Calculated properties

compound	symmetry	case	method	remark	result
monoclinic hafnium(IV) oxide	P2₁/c	point defect V_O, charge +1, spin 1/2, on the O site with 3 Hf at a mean 2.08 Å, about C1 symmetry, nucleus: O with 4 Hf at 2.11 to 2.31 Å, 4.41 Å from the atom with the most spin	DD-PBE0 on HSE06 geometries	-	isotropic hyperfine interaction with the oxygen-17 nucleus -12.9 MHz; electron–nuclear dipolar coupling constant T for ¹⁷O (A∥ = A_iso + 2T) -4.35 MHz; ¹⁷O CQ -0.73 MHz; Voronoi atomic spin population ρ 0.067 electrons
alpha-quartz SiO2	P3221	Zr on Si's site next to a vacancy of Si, charge -1, spin 1/2, about C1 symmetry, nucleus: O with 1 O at 1.32 Å and 1 Si at 1.71 Å, 1.32 Å from the atom with the most spin	HSE06 hybrid DFT	-	isotropic hyperfine interaction with the oxygen-17 nucleus -29.5 MHz; electron–nuclear dipolar coupling constant T for ¹⁷O (A∥ = A_iso + 2T) -56.2 MHz; ¹⁷O CQ -13.6 MHz; asymmetry parameter of the electric-field-gradient (EFG) tensor 0.32; Voronoi atomic spin population ρ 0.300 electrons; s contribution to the site's PAW-sphere spin magnetisation 0.005 electrons
indium gallium zinc oxide (InGaZnO₄)	P2/m	(Hᵢ + V_Zn) complex, Ga and Zn ordered in rows, charge 0, spin 1/2, about C1 symmetry, nucleus: O with 2 Ga at 1.86 to 2.11 Å and 2 Zn at 2.03 Å, 2.69 Å from the atom with the most spin	PBEsol on HSE06 geometries	this charge is never the stable one	isotropic hyperfine interaction with the oxygen-17 nucleus 1.84 MHz; electron–nuclear dipolar coupling constant T for ¹⁷O (A∥ = A_iso + 2T) -6.86 MHz; ¹⁷O CQ -2.56 MHz; Voronoi atomic spin population ρ 0.039 electrons
alpha-aluminum(III) oxide	-	(V_O + Mg_Al) complex, charge 0, spin 1/2, about C1 symmetry, nucleus: O with 4 Al at 1.87 to 1.98 Å, 3.26 Å from the atom with the most spin	r2SCAN on HSE06 geometries	in a test radical the isotropic part was over 25% off the all-electron value	isotropic hyperfine interaction with the oxygen-17 nucleus -33.5 MHz; electron–nuclear dipolar coupling constant T for ¹⁷O (A∥ = A_iso + 2T) -6.02 MHz